Simulation summary

[r2SCAN+rVV10] β-mercuric sulfide: phonon contribution to the Helmholtz free energy (T = 50 K) = 24 meV/atom, phonon contribution to the Helmholtz free energy (T = 100 K) = 15 meV/atom, phonon contribution to the Helmholtz free energy (T = 200 K) = -16 meV/atom, phonon contribution to the Helmholtz free energy (T = 298 K) = -58 meV/atom, phonon contribution to the Helmholtz free energy (T = 600 K) = -229 meV/atom, phonon contribution to the Helmholtz free energy (T = 1000 K) = -515 meV/atom
[r2SCAN] HoCoC₂ (Amm2): phonon contribution to the Helmholtz free energy (T = 50 K) = 75 meV/atom, phonon contribution to the Helmholtz free energy (T = 100 K) = 73 meV/atom, phonon contribution to the Helmholtz free energy (T = 200 K) = 63 meV/atom, phonon contribution to the Helmholtz free energy (T = 298 K) = 46 meV/atom, phonon contribution to the Helmholtz free energy (T = 600 K) = -42 meV/atom, phonon contribution to the Helmholtz free energy (T = 1000 K) = -212 meV/atom
[r2SCAN] KZn₂(BO₃)Cl₂ (R32): phonon contribution to the Helmholtz free energy (T = 50 K) = 65 meV/atom, phonon contribution to the Helmholtz free energy (T = 100 K) = 62 meV/atom, phonon contribution to the Helmholtz free energy (T = 200 K) = 45 meV/atom, phonon contribution to the Helmholtz free energy (T = 298 K) = 21 meV/atom, phonon contribution to the Helmholtz free energy (T = 600 K) = -90 meV/atom, phonon contribution to the Helmholtz free energy (T = 1000 K) = -292 meV/atom
[r2SCAN+rVV10] PtGe2Te2S2 (C2/m): phonon contribution to the Helmholtz free energy (T = 50 K) = 31 meV/atom, phonon contribution to the Helmholtz free energy (T = 100 K) = 26 meV/atom, phonon contribution to the Helmholtz free energy (T = 200 K) = 7 meV/atom, phonon contribution to the Helmholtz free energy (T = 298 K) = -24 meV/atom, phonon contribution to the Helmholtz free energy (T = 600 K) = -161 meV/atom, phonon contribution to the Helmholtz free energy (T = 1000 K) = -401 meV/atom
[r2SCAN] Sr6HoSc(BO3)6 (R-3): phonon contribution to the Helmholtz free energy (T = 50 K) = 87 meV/atom, phonon contribution to the Helmholtz free energy (T = 100 K) = 85 meV/atom, phonon contribution to the Helmholtz free energy (T = 200 K) = 76 meV/atom, phonon contribution to the Helmholtz free energy (T = 298 K) = 59 meV/atom, phonon contribution to the Helmholtz free energy (T = 600 K) = -24 meV/atom, phonon contribution to the Helmholtz free energy (T = 1000 K) = -185 meV/atom
[r2SCAN+U] BaCo₃(P₂O₇)₂ (P2₁/c): phonon contribution to the Helmholtz free energy (T = 50 K) = 89 meV/atom, phonon contribution to the Helmholtz free energy (T = 100 K) = 87 meV/atom, phonon contribution to the Helmholtz free energy (T = 200 K) = 79 meV/atom, phonon contribution to the Helmholtz free energy (T = 298 K) = 65 meV/atom, phonon contribution to the Helmholtz free energy (T = 600 K) = -12 meV/atom, phonon contribution to the Helmholtz free energy (T = 1000 K) = -165 meV/atom
[r2SCAN] barium zincate (Cmcm): phonon contribution to the Helmholtz free energy (T = 50 K) = 45 meV/atom, phonon contribution to the Helmholtz free energy (T = 100 K) = 42 meV/atom, phonon contribution to the Helmholtz free energy (T = 200 K) = 28 meV/atom, phonon contribution to the Helmholtz free energy (T = 298 K) = 3 meV/atom, phonon contribution to the Helmholtz free energy (T = 600 K) = -111 meV/atom, phonon contribution to the Helmholtz free energy (T = 1000 K) = -320 meV/atom
[r2SCAN+U] ScWMoO₆ (P-31c): phonon contribution to the Helmholtz free energy (T = 50 K) = 71 meV/atom, phonon contribution to the Helmholtz free energy (T = 100 K) = 70 meV/atom, phonon contribution to the Helmholtz free energy (T = 200 K) = 63 meV/atom, phonon contribution to the Helmholtz free energy (T = 298 K) = 49 meV/atom, phonon contribution to the Helmholtz free energy (T = 600 K) = -30 meV/atom, phonon contribution to the Helmholtz free energy (T = 1000 K) = -189 meV/atom
[r2SCAN+rVV10] YAgTe₂ (P-42₁m): phonon contribution to the Helmholtz free energy (T = 50 K) = 17 meV/atom, phonon contribution to the Helmholtz free energy (T = 100 K) = 9 meV/atom, phonon contribution to the Helmholtz free energy (T = 200 K) = -22 meV/atom, phonon contribution to the Helmholtz free energy (T = 298 K) = -65 meV/atom, phonon contribution to the Helmholtz free energy (T = 600 K) = -240 meV/atom, phonon contribution to the Helmholtz free energy (T = 1000 K) = -533 meV/atom
[r2SCAN+rVV10] Na3BaSr2Sb3 (Amm2): phonon contribution to the Helmholtz free energy (T = 50 K) = 20 meV/atom, phonon contribution to the Helmholtz free energy (T = 100 K) = 14 meV/atom, phonon contribution to the Helmholtz free energy (T = 200 K) = -13 meV/atom, phonon contribution to the Helmholtz free energy (T = 298 K) = -52 meV/atom, phonon contribution to the Helmholtz free energy (T = 600 K) = -215 meV/atom, phonon contribution to the Helmholtz free energy (T = 1000 K) = -491 meV/atom
[r2SCAN] K₂(HCO₃)F·H₂O (P2₁/m): phonon contribution to the Helmholtz free energy (T = 50 K) = 141 meV/atom, phonon contribution to the Helmholtz free energy (T = 100 K) = 139 meV/atom, phonon contribution to the Helmholtz free energy (T = 200 K) = 127 meV/atom, phonon contribution to the Helmholtz free energy (T = 298 K) = 109 meV/atom, phonon contribution to the Helmholtz free energy (T = 600 K) = 25 meV/atom, phonon contribution to the Helmholtz free energy (T = 1000 K) = -131 meV/atom
[r2SCAN] La₆BiO₁₂ (R-3): phonon contribution to the Helmholtz free energy (T = 50 K) = 46 meV/atom, phonon contribution to the Helmholtz free energy (T = 100 K) = 44 meV/atom, phonon contribution to the Helmholtz free energy (T = 200 K) = 31 meV/atom, phonon contribution to the Helmholtz free energy (T = 298 K) = 8 meV/atom, phonon contribution to the Helmholtz free energy (T = 600 K) = -101 meV/atom, phonon contribution to the Helmholtz free energy (T = 1000 K) = -304 meV/atom